First-principles data

| crystal | symmetry | case | method | remark | net magnetization [μB per atom] |
|---|---|---|---|---|---|
| tetragonal lead ferrotantalate | P4/mmm, #123 | -1.2% biaxial strain in the (110) plane | r²SCAN | not the ground state | 0.48 |
| cubic CoPt$_7$ | Fm$\bar{3}$m, #225 | +2% biaxial strain in the (001) plane | MS0 | doubtful | 0.46 |
| tetragonal Ce$_2$CoNiN | P4/mmm, #123 | - | WC | - | 0.13 |
| CuCo2Sn2 | Pmma | - | TASK | - | 0.38 |